Computed values

formula  symmetry  system  functional  calculated E_g^dir [eV]
MgSnSi2O7  C2  +2.25% shear strain between [001] and [010]  HSE06@PBE  5.085
TaNbO5  Pm  -  rev-vdW-DF2  2.460
ordered Cd₀.₅Hg₀.₅I₂  P-4m2  -  HSEsol  2.306
SnSi3O8  P-4m2  -  LAK  4.225
SnGeSTe  R3m  -  HSE06@PBE  0.563
Cd₄SnSiO₈  I-4  -1.5% [001] uniaxial strain  HSE06@PBE  2.470
In₂GaAlS₆  P-6m2  -  HSE06@PBE  1.307
Mg3Zn5S8  Pm  -  HSE06@PBE  3.688